Calculated properties

## aq. H$_2$SO$_5$ oxidation of Ge(OH)$_3$-SiH$_3$ (Ge-Si bond, SiGe cluster model), 3 additional explicit water molecules, 1 M preassociated etchant, stepwise oxidation
LC-ωPBE-D3(BJ)/SMD//B3LYP-D4 results
remark: this method missed its lab check; ωB97M-V's barriers for Ge and SiGe are far above those from measured etch rates
Gibbs energy barrier at 25 °C (largest rise from the reactants or any minimum reached first): 81.1 kJ/mol
log10 of the Eyring rate per bond in s⁻¹ (25 °C, 1 mol/L of preassociated etchant): -1.4

## oxidation of the Si-Si bond in the silicon cluster model SiH$_2$(OH)-SiH$_3$ by aqueous H$_2$O$_2$/NH$_3$, 3 additional explicit water molecules, 1 M preassociated etchant, stepwise oxidation
ωB97M-V/SMD//B3LYP-D4 results
remark: this method missed its lab check
Gibbs energy barrier at 25 °C (largest rise from the reactants or any minimum reached first): 51.1 kJ/mol
log10 of the Eyring rate per bond in s⁻¹ (25 °C, 1 mol/L of preassociated etchant): 3.8

## rupture of the Si–Cl bond of the post-halogen-etch silicon model cluster Si(SiH$_3$)$_3$–Cl by HF(aq), no further explicit waters, etchant at 1 mol/L, direct path with no adduct
DLPNO-CCSD(T)/CBS//B3LYP-D4 plus ωB97M-V/SMD solvation results
remark: this method missed its lab check
Gibbs energy barrier at 25 °C (largest rise from the reactants or any minimum reached first): 167.5 kJ/mol
log10 of the Eyring rate per bond in s⁻¹ (25 °C, 1 mol/L of etchant): -16.6

## Si(CH$_2$CH$_2$CF$_3$)(CH$_3$)$_2$-OSiH$_3$ cluster (model of a silylated oxide or low-k film) undergoing Si-O bond scission by water in aqueous solution, alternative direct route with no adduct rather than the lowest route found, in neat water with 3 additional explicit waters
PBE0-D3(BJ)/SMD//B3LYP-D4 results
remark: this method missed its lab check
Gibbs energy barrier at 25 °C (largest rise from the reactants or any minimum reached first): 145.7 kJ/mol

## the aqueous cleavage of the Si-O bond of Si(OH)3-OSO2OH (a cluster model of SiO2 in sulfuric acid) by H3PO4 with H3O⁺, 3 further explicit waters, etchant at 1 mol/L, its parts already together, associative path
LC-ωPBE-D3(BJ)/SMD//B3LYP-D4 results
remark: this method missed its lab check
Gibbs energy barrier at 25 °C (largest rise from the reactants or any minimum reached first): 44.7 kJ/mol
log10 of the Eyring rate per bond in s⁻¹ (25 °C, 1 mol/L of preassociated etchant): 5.0

## attack of aqueous HF$_2$⁻, accompanied by NH$_4$⁺, that breaks the Ge–Ge bond of the Ge cluster model GeH(GeH$_3$)(OH)-GeH$_3$, with 3 extra waters treated explicitly, 1 mol L⁻¹ preassembled etchant, direct pathway involving no adduct
PBE0-D3(BJ)/SMD//B3LYP-D4 results
remark: this method missed its lab check; a lower path may exist; ωB97M-V's barriers for Ge and SiGe are far above those from measured etch rates
Gibbs energy barrier at 25 °C (largest rise from the reactants or any minimum reached first): 139.2 kJ/mol
log10 of the Eyring rate per bond in s⁻¹ (25 °C, 1 mol/L of preassociated etchant): -11.6

## aqueous Si-Ge oxidation by CH3CO3H (SiGe cluster model: SiF$_3$-Ge(GeH$_3$)$_3$), 1 M etchant, +3 explicit H2O, multi-step oxidation
r2SCAN-D4/SMD//B3LYP-D4 results
remark: this method missed its lab check; ωB97M-V's barriers for Ge and SiGe are far above those from measured etch rates
Gibbs energy barrier at 25 °C (largest rise from the reactants or any minimum reached first): 43.0 kJ/mol
log10 of the Eyring rate per bond in s⁻¹ (25 °C, 1 mol/L of etchant): 5.3

## wet-etch cleavage of the B–N linkage in B(NH$_2$)(OH)–NHB(NH$_2$)$_2$ by H$_3$PO$_4$ in aqueous solution, a cluster model for boron nitride, 3 additional explicit H₂O, etchant at 1 mol L⁻¹, associative reaction path
ωB97M-V/C-PCM//B3LYP-D4 results
remark: this method missed its lab check; probably overstates the barrier, as another protonated group would leave first
Gibbs energy barrier at 25 °C (largest rise from the reactants or any minimum reached first): 43.5 kJ/mol
log10 of the Eyring rate per bond in s⁻¹ (25 °C, 1 mol/L of etchant): 5.2

## cleavage of the germanium–hydrogen bond by aqueous F⁻ in germanium modeled as a GeH(GeH$_3$)F–H cluster, explicit solvation by 3 further H2O, 1 mol dm⁻³ etchant, direct mechanism involving no adduct, as an alternative to the lowest route found
PBE0-D3(BJ)/SMD//B3LYP-D4 results
remark: this method missed its lab check; ωB97M-V's barriers for Ge and SiGe are far above those from measured etch rates
Gibbs energy barrier at 25 °C (largest rise from the reactants or any minimum reached first): 163.7 kJ/mol

## H$_3$O⁺-assisted hydrolysis of Si(OSiH$_3$)F$_2$–OSiH$_3$ (a cluster mimicking SiO$_2$) at the Si–O bond in water, 1 extra explicit H2O, etchant concentration 1 mol/L, stepwise via adduct
r2SCAN-D4/SMD//B3LYP-D4 results
remark: this method missed its lab check; with so few waters the barrier may be far off
Gibbs energy barrier at 25 °C (largest rise from the reactants or any minimum reached first): 104.9 kJ/mol
log10 of the Eyring rate per bond in s⁻¹ (25 °C, 1 mol/L of etchant): -5.6

## NH$_4$⁺-aided hydrolytic cleavage of Si-O in Si(OSiH$_3$)$_3$-OH in water, Si(OSiH$_3$)$_3$-OH being a cluster model of SiO$_2$, 3 extra explicit H2O, [etchant] = 1 M, associative alternative to the lowest pathway found
r2SCAN-D4/SMD//B3LYP-D4 results
remark: this method missed its lab check
Gibbs energy barrier at 25 °C (largest rise from the reactants or any minimum reached first): 81.8 kJ/mol

## water attack on B(OH)$_2$–OSi(OH)$_3$ with B–O bond rupture in the aqueous phase (molecular model of borosilicate glass), microsolvated by 4 additional waters, in pure water, associative channel
r2SCAN-D4/SMD//B3LYP-D4 results
remark: this method missed its lab check
Gibbs energy barrier at 25 °C (largest rise from the reactants or any minimum reached first): 41.7 kJ/mol
log10 of the Eyring rate per bond in s⁻¹ (25 °C, in pure water): 5.5